{"formula": "KTe3O6F", "sg": "R-3", "case": "neutral K vacancy, 44-atom cell", "xc": "BEEF-vdW", "remark": "doubtful: the moment doesn't fit the electron count, so bands are partly filled on this k-mesh", "total magnetization of the cell [μ_B]": 0.530, "maximum site-projected spin moment [μ_B]": 0.015}
{"formula": "MgCd5Te6", "sg": "#3", "case": "point defect Mg_i[0], calculated in a cell of 24 atoms", "xc": "DSH", "remark": "doubtful", "total magnetization of the cell [μ_B]": 0.000}
{"formula": "Cs2LiPO4", "sg": "#36", "case": "point defect V_Li[0], calculated in a cell of 32 atoms", "xc": "PBEsol+D3(BJ)", "total magnetization of the cell [μ_B]": 1, "maximum site-projected spin moment [μ_B]": 0.183}
{"formula": "AgAlS2", "sg": "#156", "case": "point defect Bi_Ag, 1 in every 9 substituted", "xc": "PBEsol+SOC", "total magnetization of the cell [μ_B]": 0.001, "maximum site-projected spin moment [μ_B]": 0.000}